crystal  space group  case  theory  remark  result
Mn substituting for Ru at the coincidence interface of RuAl(110) with N-terminated TiN(111)  -  one solute atom per 1.64 nm², matched at 13:21 surface cells, rotated by 11.3°, TiN strained by 1.7% and -1.2%  DFT (r2SCAN)  not checked against measurements; an idealized interface, with no sites tried inside the TiN; the host has moments that may be an artifact  free-surface segregation energy from a substitutional site in bulk RuAl (negative if bound) (solute on the TiN fracture surface) -1.05 eV
SnO2  P42/mnm  rutile-type structure, in shear on (010) along [001], other stresses relaxed  DFT (r2SCAN)  -  shortest Sn-O distance (among the unstrained crystal's neighbours, at the highest stress) 1.93 Å; longest Sn-O distance (among the unstrained crystal's neighbours, at the highest stress) 2.27 Å
NH2/H-terminated GaN(10-10) (one NH2 on each surface Ga, one H on each surface N)  -  band of the antisymmetric Si-C stretch of CH3 bonded to Si (mixed with the rock of CH3 bonded to Si; 2 modes per cell) at the reacting site after the step N-H* + SiMe3(NMe2) → N-SiMe3* + HNMe2, 1.0 nm² surface cell  rev-vdW-DF2  the product may have lower forms  harmonic wavenumber (intensity-weighted mean) 668 cm-1
Ni2Al3  P-3m1, No. 164  vacancy-assisted osmium migration, Ni-site species + V_Ni pair, chemical-potential range cut off by elemental precipitation or spontaneous vacancies, stability against other compounds not imposed  RPBE on r2SCAN geometries  the same calculation in r2SCAN missed its lab check; diffusion in real samples may be far faster  activation energy of diffusion with equilibrium vacancies (Ni-rich) 4.63 eV; activation energy of diffusion with equilibrium vacancies (Al-rich) 3.14 eV
Fe(CO)4(PF3)⁻(g) → Fe(CO)3(PF3)⁻(g) + CO(g)  -  -  ωB97M-V//ωB97X-D3(BJ)  not checked against measurements; the double hybrid and the other functionals disagree; the ion is at best metastable  dissociation energy at 0 K -0.06 eV
amorphous InGaZnO4 (cooled at 3 K/ps)  -  Zn atom (bonded to 4 O; 3.65 Å from the defect) at an O vacancy with one H 2.4 Å away (charge -1; as H on metal; the missing O was bonded to 2 Ga and 1 Zn; the metals nearest to the vacant site are Zn at 1.4 Å, Ga at 1.4 Å, Ga at 2.0 Å, Zn at 3.4 Å and Zn at 3.7 Å)  DFT (r2SCAN)  not checked against measurements; a learned potential made the glass; it may ionize in a larger cell; metals trap two of the electrons, and in HSE06 such forms are almost never as stable as charge +1; without the cell's charged background, about 0.2 eV higher per unit of positive charge; with the core hole its sign may differ  initial-state Zn 1s binding-energy shift (relative to its element's mean in the defect-free film) 0.16 eV; initial-state Zn 1s binding-energy shift (relative to the same atom without the defect) 0.17 eV
hydrolysis of Si(OSiH3)2(OH)–OSiH3 (a cluster mimicking SiO2) at the Si–O bond promoted by H3PO4(aq)  -  3 additional explicit water molecules, 1 M etchant, associative mechanism  PBE0-D3(BJ)/SMD//B3LYP-D4  this method missed its lab check  Gibbs energy of the reactant complex relative to the separated reactants (25 °C) 32.6 kJ/mol
unmodified molybdenum (110)  -  ordered monolayer of the thiol C6HF5S (R-SH → RS* + ½ H2, R = pentafluorophenyl)  rev-vdW-DF2  not checked against measurements; a small difference, which magnifies errors; at one density or more, a packing with broken molecules is lower, so the layer may not last  reaction energy per added molecule (on going from 2.86 to 3.58 per nm², negative if favourable) -3.2 eV
an extra S atom in amorphous Ti42Si8N50  -  in one cell, at the most stable site, with nearby atoms Si 2.19, Ti 2.31, Ti 2.56 Å away, without zero-point energy  RPBE on rescaled r2SCAN geometries  not checked against measurements; a cell of the glass isn't fully settled; a most stable site has a host atom moved to another place, and a lower one may have been missed; a learned potential made the glass  solution energy at the most stable site (per atom, from triplet S2 gas) -2.12 eV
amorphous InZnO_x (In/Zn = 5/1)  -  O atom (bonded to 1 In and 3 Zn; 3.13 Å from the defect) at an O vacancy holding two H (charge +2; as one H on metal and a hydroxyl; the missing O was bonded to 2 In and 1 Zn; nearest metals Zn at 1.9 Å, In at 2.3 Å, In at 2.5 Å, Zn at 2.7 Å and In at 3.4 Å)  DFT (r2SCAN)  not checked against measurements; a learned potential made the glass; without the cell's charged background, about 0.2 eV higher per unit of positive charge; with the core hole its sign may differ  initial-state O 1s binding-energy shift (relative to its element's mean in the defect-free film) 0.33 eV; initial-state O 1s binding-energy shift (relative to the same atom without the defect) 0.09 eV
gas-phase dissociative ionization e⁻ + VCl3(OtBu) → VCl3 + OtBu⁺ (rearranged) + 2 e⁻  -  -  ωB97M-V//ωB97X-D3(BJ)  not checked against measurements  thermochemical threshold energy at 0 K 9.09 eV
gaseous Zr(MeCp)2Me  -  name: methylbis(methylcyclopentadienyl)zirconium  G0W0@ωB97X-D3(BJ)//ωB97X-D3(BJ)  not checked against measurements  binding energy of occupied level 19 (counted from the highest, with levels of like energy grouped) 23.8 eV; binding energy of occupied level 20 (counted from the highest, with levels of like energy grouped) 26.7 eV; binding energy of occupied level 21 (counted from the highest, with levels of like energy grouped) 34.8 eV; binding energy of occupied level 22 (counted from the highest, with levels of like energy grouped) 35.3 eV
diamond cubic Si  Fd-3m  Zn on Si's site next to interstitial Cr, charge -1, spin 5/2, about C3v symmetry, nucleus: Cr with 1 Zn at 2.48 Å and 9 Si at 2.51 to 2.78 Å, part of the defect and with the most spin  PBEsol on HSE06 geometries  not checked against measurements  quadrupole coupling eQVzz/h of ⁵³Cr 4.39 MHz
wurtzite aluminum nitride  -  N_i-Y_Al, charge +2, spin 1/2, about C1 symmetry, nucleus: N with 4 Al at 1.86 to 1.89 Å, 2.69 Å from the atom with the most spin  hybrid DFT (HSE06)  -  principal ¹⁴N hyperfine value (smallest in size) 5.27 MHz; principal ¹⁴N hyperfine value (middle in size) 5.28 MHz; principal ¹⁴N hyperfine value (largest in size) 13.5 MHz; core-polarization part of the isotropic ¹⁴N hyperfine coupling -2.52 MHz
amorphous In-Ga-Zn-O (In:Ga:Zn = 3:2:1)  -  O atom (neighbours Ga at 1.80 Å (which has 4 O), In at 2.15 Å (6 O), In at 2.22 Å (6 O); 2.6 Å from the defect) at an O vacancy (charge 0; the missing O was bonded to 1 In, 2 Ga and 1 Zn; nearest metals Ga at 1.8 Å, In at 1.8 Å, Zn at 2.5 Å, Ga at 2.5 Å and Ga at 3.5 Å)  LAK with a full core hole on r2SCAN geometries  such values missed their lab check; a learned potential made the glass  shift of the onset of the O K-edge absorption (relative to the same atom without the defect) 0.04 eV; shift of the centroid of the O K-edge absorption (relative to the same atom without the defect) 0.03 eV
a free-standing (101) film of 6 cation layers cut from anatase (I41/amd) TiO2  -  2×1 cell, bare, doped with 2 Lu for Ti and 1 O vacancy per 39 Å² cell, dopants in the outermost cation layer  one-shot HSE06 on r2SCAN+rVV10 orbitals and geometries  not checked against measurements; the k-mesh can miss a band edge; 4f levels left out  ionisation energy (face near the dopants) 7.34 eV; ionisation energy (far face) 8.39 eV
ZrCpCl3* + AlI2* → ZrCpCl2* + AlClI2* on Al-terminated D0_23-ZrAl3(110)  -  -  rev-vdW-DF2  this method puts whole depositions too far uphill  reaction energy (each species adsorbed separately) -0.43 eV
unsupported 6-cation-layer slab model of the rutile (P42/mnm) SnO2 (110) surface  -  2×1 lateral cell (43 Å²), no adsorbates, 2 substitutional Ga at Sn sites and 1 V_O, dopants in the subsurface cation layer  r2SCAN+rVV10  not checked against measurements  solution energy (taking up β-Ga2O3 and giving off rutile SnO2) 0.952 eV per Ga; change on doping in the vacuum-level step (face near the dopants minus far face) 0.00 eV
monoclinic ZrO2  P21/c  Se on O's site, on the O site with 3 Zr neighbours at a mean 2.09 Å, net spin 0 μB at charge 0 and 1 μB at charge -1  hybrid DFT (HSE06)  -  transition level above valence band (0/-1) 5.05 eV; transition level below conduction band (0/-1) 0.24 eV
alpha-aluminum oxide  -  Mg_Al-C_Al, charge +1, spin 1/2, about C1 symmetry, nucleus: Mg with 6 O at 1.94 to 2.27 Å, part of the defect, 1.96 Å from the atom with the most spin  r2SCAN on HSE06 geometries  the isotropic part lacks core polarization  isotropic ²⁵Mg hyperfine coupling a 2.78 MHz; axial ²⁵Mg hyperfine coupling b (A∥ = a + 2b) -0.28 MHz
Cl out-diffusion at the Co/Si-terminated CoSi2(110) surface  -  areal density 1.2 Cl atoms/nm², from the strongest binding site no more than 2.15 Å below the surface to the strongest one on it  rev-vdW-DF2  not checked against measurements; metastable, as a structure with a displaced host atom lies over 1 eV lower; a lower route may have been missed; the saddle leads to a state with a displaced host atom; not the effective barrier, as the route passes a lower minimum that would trap the atom  energy of the saddle point relative to the starting site (without zero-point energy) 0.01 eV
Ni  Fm-3m  open step along [11-2] on the (111) surface, unreconstructed, one layer high, from the vicinal (243) surface with terraces 7.3 Å wide  LDA on rescaled PBEsol geometries  the same calculation in r2SCAN+rVV10 missed its lab check  step formation energy per period 909 meV; step formation energy per length 216.7 meV/Å
Ge_3≡Ge• + O near the GeO2/Ge(001) interface  -  depth in Ge = 1.4 Å, relative to interface 2  hybrid DFT (HSE06)  one site in one model; shallow levels aren't counted; a lower structure may be missing; the passivant also bonds to other atoms  stable charge across the gap of Ge -1 e
alpha-cristobalite SiO2 (101) surface carrying 4.9 × 10¹⁴ single silanols/cm²  -  band of the Si-O stretch of OH bonded to Hf and Si (one mode per cell) at the reacting site before the step O-HfBr3* + H2O → O-HfBr2(OH)* + HBr (earlier: HfBr4 binds at O-H and loses Br as HBr), 1.6 nm² surface cell  DFT (PBEsol)  such values missed their lab check in r2SCAN+rVV10; less sure, as it couples to atoms that were held  harmonic wavenumber 802 cm-1
amorphous In-Ga-Zn-O (In:Ga:Zn = 1:2:1)  -  O atom (bonded to 1 In, 1 Ga and 1 Zn; 3.30 Å from the defect) at interstitial H (charge -1; as H on metal; nearest metals Ga at 1.6 Å, Zn at 2.1 Å, In at 2.8 Å, Zn at 3.0 Å and Zn at 3.2 Å)  DFT (r2SCAN)  not checked against measurements; a learned potential made the glass; usually not the lowest form at this charge; without the cell's charged background, about 0.2 eV higher per unit of positive charge; with the core hole its sign may differ  initial-state O 1s binding-energy shift (relative to its element's mean in the defect-free film) -0.12 eV; initial-state O 1s binding-energy shift (relative to the same atom without the defect) -0.10 eV
MgO  Fm-3m  B on Mg's site next to a vacancy of Mg, charge 0, spin 1/2, about Cs symmetry  hybrid DFT (HSE06)  HSE06, which gave the structure, may spread the hole too far  net spin on all the B atoms 0.00 electrons; net spin on all the Mg atoms -0.02 electrons; net spin on all the O atoms 1.02 electrons
I41/amd TiO2 (anatase) as a freestanding (101) slab 6 cation layers thick  -  2 × 1 lateral supercell, no passivation, Be_Ti ×1 and V_O ×1 per 39 Å² cell, dopants in the outermost cation plane  r2SCAN+rVV10  not checked against measurements  mean change on doping in the bond vectors of cation layer 1 (counted from the face near the dopants) 0.47 Å; mean change on doping in the bond vectors of cation layer 2 (counted from the face near the dopants) 0.11 Å; mean change on doping in the bond vectors of cation layer 3 (counted from the face near the dopants) 0.05 Å; mean change on doping in the bond vectors of cation layer 4 (counted from the face near the dopants) 0.02 Å; mean change on doping in the bond vectors of cation layer 5 (counted from the face near the dopants) 0.01 Å; mean change on doping in the bond vectors of cation layer 6 (counted from the face near the dopants) 0.01 Å
a 6-layer stack of WS2 in AbA BcB AbA BcB CaC BcB stacking  -  sites lettered from the bottom, anions in capitals  optB86b-vdW  not checked against measurements  calculated band gap 1.07 eV
galena (lead(II) sulfide)  -  Ag_Pb, using elemental reference phases for the atomic chemical potentials  hybrid DFT (HSE06)  not checked against measurements  formation energy with Fermi level in mid gap 0.80 eV; most stable charge with Fermi level in mid gap -1 e; formation energy with Fermi level at valence band top (charge -1) 1.20 eV
ZnTe (zinc telluride)  F-43m, No. 216  under uniaxial tension along [100], all other stress components relaxed  DFT (r2SCAN)  on a k-mesh that may miss the band edges  calculated band gap (at 12.5% tensile strain) 1.15 eV; calculated band gap (at 15% tensile strain) 0.97 eV; calculated band gap (at 17.5% tensile strain) 0.78 eV; calculated band gap (at 20% tensile strain) 0.57 eV; calculated band gap (at 22.5% tensile strain) 0.36 eV; calculated band gap (at 25% tensile strain) 0.00 eV
ZrSi2  Cmcm  Cl migration by the interstitial mechanism, at rest Cl takes a site of Si and pushes that atom out, at the highest saddle for diffusion along [100], Cl next to 2 Zr and 8 Si, host Si displaced off the lattice sites  DFT (r2SCAN)  rough, from a coarse k-mesh  relaxation volume 25.5 Å³
ScAl  Pm-3m, No. 221  vacancy-assisted tantalum migration, Sc-site substitutional–vacancy pair, vacancy also on the Sc site  PBEsol on r2SCAN geometries  the same calculation in r2SCAN missed its lab check  activation energy of diffusion at a fixed vacancy concentration 1.63 eV